PBEsol on rescaled r2SCAN geometries run on hexagonal V2AlC (P63/mmc), bound N–vacancy pair, with the vacancy on the V site, (remark: not checked against measurements) finished: common logarithm of the vacancy content per matrix atom that puts half of the N in N–vacancy complexes at 100 °C = -3.3, common logarithm of the vacancy content per matrix atom that puts half of the N in N–vacancy complexes at 400 °C = -2.5, common logarithm of the vacancy content per matrix atom that puts half of the N in N–vacancy complexes at 800 °C = -2.1